Simulation summary

r2SCAN ΔSCF on r2SCAN+rVV10 geometries predicts that a surface W atom (bonded to H and 10 W, and to Si of the adsorbate; 0.1 Å above the adsorbate-free surface's top heavy atom; one of 3 alike) beside reacted SiH2 (split into Si (on W) and 2 × H (on W)) on clean W(110) (coverage 0.88 per nm²) (remark: its lab check passed, but had no case like this; other products may be lower) has a W 4f7/2 binding energy (referenced to the Fermi level, calibrated to one measured line) of 31.31 eV, a W 4f7/2 binding energy shift relative to the substrate peak of -0.08 eV, an initial-state part of BE(W 4f7/2) − BE(substrate W 4f7/2) of 0.10 eV and a W 4f7/2 core-level shift from the substrate line (final-state part only) of -0.18 eV. HSE06 ΔSCF on r2SCAN+rVV10 geometries predicts that a W atom (in F5W; bonded to 5 F, and to O of the surface) of reacted WF6 (split into F5OW (with O from the slab, with no bond to the surface) and F (on Mg)) on hydroxyl-covered MgO(111) bearing 13.1 bridge-bonded OH per nm² (coverage 1.09 per nm²) (remark: its lab check passed, but had no case like this; its calibration, in a metal, may not carry over; other products may be lower; less sure, as electrons probably drifted into a level that the hole pulls down; less sure for a transition metal in a compound) has a W 4f7/2 binding energy (referenced to the vacuum level of the adsorbate-free surface, calibrated to one measured line) of 40.26 eV. r2SCAN ΔSCF gives a W atom (bonded to 1 O at 2.23 Å, 8 W at 2.67 to 3.27 Å and 2 Al at 3.00 to 3.13 Å; in the electrode's outer plane) in a stack of amorphous Al2O3 between W(110) electrodes (remark: atoms' shifts narrowly missed their lab check; one small model of the interface; the stack has a lower, rebuilt form) a W 4f7/2 BE (vs. E_F, calibrated to one measured line) of 31.20 eV and a ΔE_B(W 4f) relative to the mean line inside the electrode of 0.10 eV.